Q: What does r²SCAN+rVV10 shifted to the HSE06 gap give for Br6GaRbZr (#163)?
A: The static index of refraction (electronic only) is 2.00, the high-frequency dielectric constant ε∞ is 4.00, the 589 nm refractive index is 2.18, the double refraction at long wavelengths is 0.161, the Δn(589 nm) is 0.308 and the Abbe number Vd is 4.7.

Q: What does DFT (r2SCAN) give for PbCuAsS3 (Pmn21)?
A: The compression modulus is 31 GPa.

Task: estimate the DFT (r2SCAN) result for LiO8Ru2Sr (#12).
Answer: density of states at the Fermi level 0.32 per eV per atom

Q: What does DFT (r2SCAN) give for Ca2Rh5Si2Ti (#127)?
A: The ε2 at 3 eV excluding the intraband (Drude) term is 15 and the ε2 at 5 eV excluding the intraband (Drude) term is 7.5.

Task: estimate the DFT (r2SCAN) result for Mn2Ni9W (#123).
Answer: magnetization M 0.00 Bohr magnetons per atom

Task: estimate the DFT (r2SCAN) result for MnCu2Au2 (C2/m).
Answer: site-resolved magnetic moment (Mn) 4.09 Bohr magnetons and site-resolved magnetic moment (Au) 0.05 Bohr magnetons

Q: What does DFT (r2SCAN) give for Ir7Mg4Sb6 (#229)?
A: The unsigned quadrupole coupling constant (QCC) of Sb is 34.3 MHz and the highest nuclear quadrupole resonance frequency of antimony is 10.3 MHz.

Task: estimate the DFT (r2SCAN) result for B2S4Sr (#66).
Answer: mean Bader effective charge QB of Sr 1.58 e, mean Bader effective charge QB of B 1.64 e and mean Bader effective charge QB of S -1.21 e

Q: What does r²SCAN+U give for BiCaFeLaO6 (#7)?
A: The d ln μ/d ln V of the magnetic moment μ is 0.11 and the bulk modulus is 148 GPa.

Task: estimate the DFT (r2SCAN) result for Sc8Te (#139).
Answer: density of states at the Fermi level 0.90 per eV per atom

Task: estimate the r²SCAN+U result for CeO9Ta3 (#12).
Answer: second-order elastic constant C44 92.4 GPa, second-order elastic constant C55 115 GPa, second-order elastic constant C66 51.2 GPa, second-order elastic constant C15 5.4 GPa, second-order elastic constant C25 9.5 GPa and second-order elastic constant C35 -30.6 GPa

Q: What does r²SCAN+U give for CrLi2Mn3O8 (#12)?
A: The cell volume per atom is 10.0 A^3/atom.

Task: estimate the r²SCAN+U result for Ba2Cu2O13P2Te2 (#15).
Answer: magnetization M 0.00 Bohr magnetons per atom

Q: What does DFT (r2SCAN) give for ScHf4NbSi4 (P4/m)?
A: The density of states at the Fermi level is 0.62 per eV per atom.

Q: What does r²SCAN+U give for LaO7Sr2Ti2 (#8)?
A: The 2p orbital population per O atom (occupied states) is 5.0 and the occupied O 2p band centre relative to EF is -5.26 eV.

Q: What does DFT (r2SCAN) give for Au2Ni3Sr (#191)?
A: The N(EF) including spin-orbit coupling is 0.71 per eV per atom.